Simulation summary

Crystal  Symmetry  System  Theory  Remark  Energy of substitution [eV]
Ta2YLaO8  #3  W substituting for Ta (W_Ta) (site 1 of 2), 1-in-4 replacement  r²SCAN  doubtful: it includes the strain energy of another functional's geometry  3.88
SnHgPt  #216  Ni substituting for Pt (Ni_Pt), 1-in-8 replacement  GGA-PBEsol  -  0.58
indium(III) antimonide  -  Si substituting for Sb (Si_Sb), 1-in-16 replacement  PET-OMAD-S (machine-learned potential)  -  0.99
MoZrN2  #187  O substituting for N (O_N), 1-in-18 replacement  GGA-PBEsol  -  -1.14